First-principles data

BiNiCeH2 (P63/mmc, hexagonal) by r2SCAN => calculated density 9.03 g/cm3, ΔE vs. competing phases 11 meV/atom, cohesive energy per atom 3.68 eV/atom, electronic DOS g(EF) 0.17 per eV per atom
Tl2YBa (P4/mmm, tetragonal), (110) face by r2SCAN => E_vac − EF 2.94 eV